When the indium tantalum oxide InTaO₄ (space group No. 12) is calculated with HSE, the minimum nearest-neighbour distance is 1.809 angstrom.
When ZrTiNbN3 (space group C2/c) is calculated with r²SCAN, the minimum nearest-neighbour distance is 2.146 angstrom.
When the gold tin arsenide AuSnAs (space group No. 5) is calculated with r²SCAN, the minimum nearest-neighbour distance is 2.468 angstrom.
When the zirconium niobium nitride Zr₃Nb₂N₅ (space group No. 12) is calculated with r²SCAN, the minimum nearest-neighbour distance is 2.203 angstrom.